Calculated properties

LAK on r2SCAN geometries gives an O atom (bonded to 3 In and 1 Zn; 3.13 Å from the defect) at an O vacancy (charge 0; the missing O was bonded to 2 In and 2 Zn; nearest metals Zn at 1.5 Å, Zn at 1.9 Å, In at 1.9 Å, In at 2.4 Å and Ga at 3.5 Å) in amorphous phase of InGaZnO4 (270 K/ps quench) (remark: such values missed their lab check; a learned potential made the glass) a ¹⁷O quadrupolar coupling constant C_Q of -2.28 MHz.